crystal	system	method	remark	result
Th diffusion in Ir (bulk)	-	r2SCAN	this method missed its lab check	migration barrier of the pair of substitutional Th and a vacancy on Ir sites 2.54 eV
Th diffusion along the coincidence interface of Ir(111) with TiN(001)	matched at 16:11 surface cells, rotated by 4.3°, TiN strained by 3.6% and 0.3%	RPBE	the same calculation in r2SCAN missed its lab check; an idealized interface	migration barrier of the pair of substitutional Th and a vacancy on Ir sites (along [-101]) 2.83 eV; migration barrier of the pair of substitutional Th and a vacancy on Ir sites (along [1-21]) 2.83 eV